At the HSE06 + SOC level, holes in MoO3 (space group Pc) shows a thermopower at 300 K for a doping level of 1e+18 cm⁻³ of 689 μV K⁻¹, a thermopower at 300 K for a doping level of 1e+19 cm⁻³ of 491 μV K⁻¹, a thermopower at 300 K for a doping level of 1e+20 cm⁻³ of 299 μV K⁻¹ and a thermopower at 300 K for a doping level of 1e+21 cm⁻³ of 144 μV K⁻¹.

According to r2SCAN + SOC, valence-band holes in Ca3ZnO4 (space group #31) has a thermopower at 300 K for a doping level of 1e+18 cm⁻³ of 752 μV K⁻¹, a thermopower at 300 K for a doping level of 1e+19 cm⁻³ of 553 μV K⁻¹, a thermopower at 300 K for a doping level of 1e+20 cm⁻³ of 354 μV K⁻¹ and a thermopower at 300 K for a doping level of 1e+21 cm⁻³ of 153 μV K⁻¹.

According to r2SCAN + SOC, valence-band holes in Rb2HgSnTe4 (space group #121) (remark: The undoped crystal's own electrons and holes change the coefficient by 10 μV/K or more up to 10¹⁸ per cm³ at 600 K and up to 10¹⁹ at 900 K, and the second set's often at heavier doping and lower temperature too. Those values, of which some even have their sign reversed, hang on the gap, and on giving electrons and holes the same relaxation time. r2SCAN usually makes a gap too narrow. HSE06 gives these bands a gap of 1.00 eV) has a thermopower at 300 K for a doping level of 1e+18 cm⁻³ of 496 μV K⁻¹, a thermopower at 300 K for a doping level of 1e+19 cm⁻³ of 306 μV K⁻¹, a thermopower at 300 K for a doping level of 1e+20 cm⁻³ of 154 μV K⁻¹ and a thermopower at 300 K for a doping level of 1e+21 cm⁻³ of 52 μV K⁻¹.

At the HSE06 + SOC level, electrons in InSiTe (space group R-3m) shows a thermopower at 300 K for a doping level of 1e+18 cm⁻³ of -355 μV K⁻¹, a thermopower at 300 K for a doping level of 1e+19 cm⁻³ of -170 μV K⁻¹, a thermopower at 300 K for a doping level of 1e+20 cm⁻³ of -92 μV K⁻¹ and a thermopower at 300 K for a doping level of 1e+21 cm⁻³ of -31 μV K⁻¹.

According to r2SCAN + SOC, valence-band holes in Sr3In4Pb (space group #63) (remark: The undoped crystal's own electrons and holes change the coefficient by 10 μV/K or more up to 10²⁰ per cm³ at 300 K, up to 10²¹ at 600 K and up to 10²¹ at 900 K, and the second set's often at heavier doping and lower temperature too. Those values hang on the overlap, and on giving electrons and holes the same relaxation time. r2SCAN can close a real gap. HSE06 gives these bands no gap) has a thermopower at 300 K for a doping level of 1e+18 cm⁻³ of 2 μV K⁻¹, a thermopower at 300 K for a doping level of 1e+19 cm⁻³ of 2 μV K⁻¹, a thermopower at 300 K for a doping level of 1e+20 cm⁻³ of 3 μV K⁻¹ and a thermopower at 300 K for a doping level of 1e+21 cm⁻³ of 12 μV K⁻¹.

At the HSE06 + SOC level, mobile electrons in Ta2Mo2O11 (space group #166) shows a thermopower at 300 K for a doping level of 1e+18 cm⁻³ of -463 μV K⁻¹, a thermopower at 300 K for a doping level of 1e+19 cm⁻³ of -269 μV K⁻¹, a thermopower at 300 K for a doping level of 1e+20 cm⁻³ of -108 μV K⁻¹ and a thermopower at 300 K for a doping level of 1e+21 cm⁻³ of -39 μV K⁻¹.

At the HSE06 + SOC level, holes in NaHF2 (space group I4/mcm) shows a thermopower at 300 K for a doping level of 1e+18 cm⁻³ of 845 μV K⁻¹, a thermopower at 300 K for a doping level of 1e+19 cm⁻³ of 647 μV K⁻¹, a thermopower at 300 K for a doping level of 1e+20 cm⁻³ of 449 μV K⁻¹ and a thermopower at 300 K for a doping level of 1e+21 cm⁻³ of 255 μV K⁻¹.

According to r2SCAN + SOC, holes in BiAuOS (space group C2/m) (remark: The undoped crystal's own electrons and holes change the coefficient by 10 μV/K or more up to 10²⁰ per cm³ at 300 K, up to 10²⁰ at 600 K and up to 10²⁰ at 900 K, and the second set's often at heavier doping and lower temperature too. Those values hang on the overlap, and on giving electrons and holes the same relaxation time. r2SCAN can close a real gap. HSE06 gives these bands a gap of 0.03 eV) has a thermopower at 300 K for a doping level of 1e+18 cm⁻³ of 48 μV K⁻¹, a thermopower at 300 K for a doping level of 1e+19 cm⁻³ of 50 μV K⁻¹, a thermopower at 300 K for a doping level of 1e+20 cm⁻³ of 51 μV K⁻¹ and a thermopower at 300 K for a doping level of 1e+21 cm⁻³ of 26 μV K⁻¹.

At the HSE06 + SOC level, mobile electrons in PtN2 (space group #205) shows a thermopower at 300 K for a doping level of 1e+18 cm⁻³ of -598 μV K⁻¹, a thermopower at 300 K for a doping level of 1e+19 cm⁻³ of -403 μV K⁻¹, a thermopower at 300 K for a doping level of 1e+20 cm⁻³ of -230 μV K⁻¹ and a thermopower at 300 K for a doping level of 1e+21 cm⁻³ of -146 μV K⁻¹.

According to r2SCAN + SOC, valence-band holes in Cu2InAlSe3S (space group #1) (remark: The undoped crystal's own electrons and holes change the coefficient by 10 μV/K or more up to 10¹⁹ per cm³ at 900 K, and the second set's often at heavier doping and lower temperature too. Those values hang on the gap, and on giving electrons and holes the same relaxation time. r2SCAN usually makes a gap too narrow. HSE06 gives these bands a gap of 1.55 eV) has a thermopower at 300 K for a doping level of 1e+18 cm⁻³ of 571 μV K⁻¹, a thermopower at 300 K for a doping level of 1e+19 cm⁻³ of 376 μV K⁻¹, a thermopower at 300 K for a doping level of 1e+20 cm⁻³ of 205 μV K⁻¹ and a thermopower at 300 K for a doping level of 1e+21 cm⁻³ of 90 μV K⁻¹.

At the r2SCAN + SOC level, mobile electrons in BaZnSi3O8 (space group #2) shows a thermopower at 300 K for a doping level of 1e+18 cm⁻³ of -398 μV K⁻¹, a thermopower at 300 K for a doping level of 1e+19 cm⁻³ of -208 μV K⁻¹ and a thermopower at 300 K for a doping level of 1e+20 cm⁻³ of -66 μV K⁻¹.

At the HSE06 + SOC level, mobile electrons in LiCaAlN2 (space group #14) shows a thermopower at 300 K for a doping level of 1e+18 cm⁻³ of -568 μV K⁻¹, a thermopower at 300 K for a doping level of 1e+19 cm⁻³ of -371 μV K⁻¹, a thermopower at 300 K for a doping level of 1e+20 cm⁻³ of -185 μV K⁻¹ and a thermopower at 300 K for a doping level of 1e+21 cm⁻³ of -52 μV K⁻¹.

At the HSE06 + SOC level, valence-band holes in Na2GeS3 (space group #14) shows a thermopower at 300 K for a doping level of 1e+18 cm⁻³ of 508 μV K⁻¹, a thermopower at 300 K for a doping level of 1e+19 cm⁻³ of 312 μV K⁻¹, a thermopower at 300 K for a doping level of 1e+20 cm⁻³ of 135 μV K⁻¹ and a thermopower at 300 K for a doping level of 1e+21 cm⁻³ of 41 μV K⁻¹.

At the r2SCAN + SOC level, valence-band holes in BaScF5 (space group #15) (remark: The holes are so heavy that they may hop rather than move in bands, which the calculation assumes) shows a thermopower at 300 K for a doping level of 1e+18 cm⁻³ of 817 μV K⁻¹, a thermopower at 300 K for a doping level of 1e+19 cm⁻³ of 619 μV K⁻¹, a thermopower at 300 K for a doping level of 1e+20 cm⁻³ of 420 μV K⁻¹ and a thermopower at 300 K for a doping level of 1e+21 cm⁻³ of 222 μV K⁻¹.

According to r2SCAN + SOC, valence-band holes in BaSrZr2O6 (space group #65) has a thermopower at 300 K for a doping level of 1e+18 cm⁻³ of 673 μV K⁻¹, a thermopower at 300 K for a doping level of 1e+19 cm⁻³ of 476 μV K⁻¹, a thermopower at 300 K for a doping level of 1e+20 cm⁻³ of 290 μV K⁻¹ and a thermopower at 300 K for a doping level of 1e+21 cm⁻³ of 141 μV K⁻¹.

According to HSE06 + SOC, mobile electrons in Au3SbS3 (space group #161) has a thermopower at 300 K for a doping level of 1e+18 cm⁻³ of -530 μV K⁻¹, a thermopower at 300 K for a doping level of 1e+19 cm⁻³ of -334 μV K⁻¹, a thermopower at 300 K for a doping level of 1e+20 cm⁻³ of -155 μV K⁻¹ and a thermopower at 300 K for a doping level of 1e+21 cm⁻³ of -38 μV K⁻¹.

According to HSE06 + SOC, holes in InGaAsP (space group R3m) has a thermopower at 300 K for a doping level of 1e+18 cm⁻³ of 345 μV K⁻¹, a thermopower at 300 K for a doping level of 1e+19 cm⁻³ of 175 μV K⁻¹, a thermopower at 300 K for a doping level of 1e+20 cm⁻³ of 84 μV K⁻¹ and a thermopower at 300 K for a doping level of 1e+21 cm⁻³ of 28 μV K⁻¹.

According to r2SCAN + SOC, valence-band holes in Ba2MgAs2 (space group #36) (remark: The undoped crystal's own electrons and holes change the coefficient by 10 μV/K or more up to 10¹⁸ per cm³ at 900 K, and the second set's often at heavier doping and lower temperature too. Those values hang on the gap, and on giving electrons and holes the same relaxation time. r2SCAN usually makes a gap too narrow. HSE06 gives these bands a gap of 1.40 eV) has a thermopower at 300 K for a doping level of 1e+18 cm⁻³ of 448 μV K⁻¹, a thermopower at 300 K for a doping level of 1e+19 cm⁻³ of 258 μV K⁻¹, a thermopower at 300 K for a doping level of 1e+20 cm⁻³ of 112 μV K⁻¹ and a thermopower at 300 K for a doping level of 1e+21 cm⁻³ of 38 μV K⁻¹.

At the HSE06 + SOC level, valence-band holes in Ba2Zn3As2O2 (space group #139) shows a thermopower at 300 K for a doping level of 1e+18 cm⁻³ of 422 μV K⁻¹, a thermopower at 300 K for a doping level of 1e+19 cm⁻³ of 236 μV K⁻¹, a thermopower at 300 K for a doping level of 1e+20 cm⁻³ of 106 μV K⁻¹ and a thermopower at 300 K for a doping level of 1e+21 cm⁻³ of 40 μV K⁻¹.

At the r2SCAN + SOC level, mobile electrons in KBePO4 (space group #33) shows a thermopower at 300 K for a doping level of 1e+18 cm⁻³ of -418 μV K⁻¹, a thermopower at 300 K for a doping level of 1e+19 cm⁻³ of -227 μV K⁻¹ and a thermopower at 300 K for a doping level of 1e+20 cm⁻³ of -74 μV K⁻¹.

According to HSE06 + SOC, electrons in α'-Sr2SiO4 (space group Pnma) has a thermopower at 300 K for a doping level of 1e+18 cm⁻³ of -385 μV K⁻¹, a thermopower at 300 K for a doping level of 1e+19 cm⁻³ of -196 μV K⁻¹ and a thermopower at 300 K for a doping level of 1e+20 cm⁻³ of -60 μV K⁻¹.

According to HSE06 + SOC, valence-band holes in MgTi2O5 (space group #36) has a thermopower at 300 K for a doping level of 1e+18 cm⁻³ of 690 μV K⁻¹, a thermopower at 300 K for a doping level of 1e+19 cm⁻³ of 492 μV K⁻¹, a thermopower at 300 K for a doping level of 1e+20 cm⁻³ of 297 μV K⁻¹ and a thermopower at 300 K for a doping level of 1e+21 cm⁻³ of 123 μV K⁻¹.

According to r2SCAN + SOC, valence-band holes in hexagonal WC (space group #187) (remark: The undoped crystal's own electrons and holes change the coefficient by 10 μV/K or more up to 10²¹ per cm³ at 300 K, up to 10²¹ at 600 K and up to 10²¹ at 900 K, and the second set's often at heavier doping and lower temperature too. Those values hang on the overlap, and on giving electrons and holes the same relaxation time. r2SCAN can close a real gap. HSE06 gives these bands no gap) has a thermopower at 300 K for a doping level of 1e+18 cm⁻³ of 12 μV K⁻¹, a thermopower at 300 K for a doping level of 1e+19 cm⁻³ of 12 μV K⁻¹, a thermopower at 300 K for a doping level of 1e+20 cm⁻³ of 12 μV K⁻¹ and a thermopower at 300 K for a doping level of 1e+21 cm⁻³ of 13 μV K⁻¹.

At the r2SCAN + SOC level, valence-band holes in CuSnSbSe3 (space group #11) (remark: The undoped crystal's own electrons and holes change the coefficient by 10 μV/K or more up to 10¹⁹ per cm³ at 600 K and up to 10²⁰ at 900 K, and the second set's often at heavier doping and lower temperature too. Those values, of which some even have their sign reversed, hang on the gap, and on giving electrons and holes the same relaxation time. r2SCAN usually makes a gap too narrow. HSE06 gives these bands a gap of 0.66 eV) shows a thermopower at 300 K for a doping level of 1e+18 cm⁻³ of 512 μV K⁻¹, a thermopower at 300 K for a doping level of 1e+19 cm⁻³ of 316 μV K⁻¹, a thermopower at 300 K for a doping level of 1e+20 cm⁻³ of 134 μV K⁻¹ and a thermopower at 300 K for a doping level of 1e+21 cm⁻³ of 35 μV K⁻¹.

At the HSE06 + SOC level, valence-band holes in β-HgCrO4 shows a thermopower at 300 K for a doping level of 1e+18 cm⁻³ of 549 μV K⁻¹, a thermopower at 300 K for a doping level of 1e+19 cm⁻³ of 353 μV K⁻¹, a thermopower at 300 K for a doping level of 1e+20 cm⁻³ of 179 μV K⁻¹ and a thermopower at 300 K for a doping level of 1e+21 cm⁻³ of 96 μV K⁻¹.

At the r2SCAN + SOC level, mobile electrons in K2BaCr2O8 (space group #166) shows a thermopower at 300 K for a doping level of 1e+18 cm⁻³ of -743 μV K⁻¹, a thermopower at 300 K for a doping level of 1e+19 cm⁻³ of -544 μV K⁻¹, a thermopower at 300 K for a doping level of 1e+20 cm⁻³ of -347 μV K⁻¹ and a thermopower at 300 K for a doping level of 1e+21 cm⁻³ of -154 μV K⁻¹.

At the r2SCAN + SOC level, valence-band holes in Mg4Te3S (space group #25) shows a thermopower at 300 K for a doping level of 1e+18 cm⁻³ of 547 μV K⁻¹, a thermopower at 300 K for a doping level of 1e+19 cm⁻³ of 349 μV K⁻¹, a thermopower at 300 K for a doping level of 1e+20 cm⁻³ of 153 μV K⁻¹ and a thermopower at 300 K for a doping level of 1e+21 cm⁻³ of 21 μV K⁻¹.

According to HSE06 + SOC, electrons in InAlP2 (space group I-42d) has a thermopower at 300 K for a doping level of 1e+18 cm⁻³ of -389 μV K⁻¹, a thermopower at 300 K for a doping level of 1e+19 cm⁻³ of -204 μV K⁻¹, a thermopower at 300 K for a doping level of 1e+20 cm⁻³ of -102 μV K⁻¹ and a thermopower at 300 K for a doping level of 1e+21 cm⁻³ of -33 μV K⁻¹.

According to r2SCAN + SOC, holes in zircon-type LuVO4 (space group I41/amd) (remark: The holes are so heavy that they may hop rather than move in bands, which the calculation assumes) has a thermopower at 300 K for a doping level of 1e+18 cm⁻³ of 798 μV K⁻¹, a thermopower at 300 K for a doping level of 1e+19 cm⁻³ of 600 μV K⁻¹, a thermopower at 300 K for a doping level of 1e+20 cm⁻³ of 402 μV K⁻¹ and a thermopower at 300 K for a doping level of 1e+21 cm⁻³ of 214 μV K⁻¹.

According to r2SCAN + SOC, mobile electrons in KH3F4 (space group #167) has a thermopower at 300 K for a doping level of 1e+18 cm⁻³ of -426 μV K⁻¹, a thermopower at 300 K for a doping level of 1e+19 cm⁻³ of -233 μV K⁻¹ and a thermopower at 300 K for a doping level of 1e+20 cm⁻³ of -80 μV K⁻¹.

According to r2SCAN + SOC, valence-band holes in Li4As2O7 (space group #2) (remark: The holes are so heavy that they may hop rather than move in bands, which the calculation assumes) has a thermopower at 300 K for a doping level of 1e+18 cm⁻³ of 719 μV K⁻¹, a thermopower at 300 K for a doping level of 1e+19 cm⁻³ of 521 μV K⁻¹, a thermopower at 300 K for a doping level of 1e+20 cm⁻³ of 324 μV K⁻¹ and a thermopower at 300 K for a doping level of 1e+21 cm⁻³ of 135 μV K⁻¹.

At the r2SCAN + SOC level, holes in CdSiN2 (space group Pna21) shows a thermopower at 300 K for a doping level of 1e+18 cm⁻³ of 606 μV K⁻¹, a thermopower at 300 K for a doping level of 1e+19 cm⁻³ of 409 μV K⁻¹, a thermopower at 300 K for a doping level of 1e+20 cm⁻³ of 219 μV K⁻¹ and a thermopower at 300 K for a doping level of 1e+21 cm⁻³ of 78 μV K⁻¹.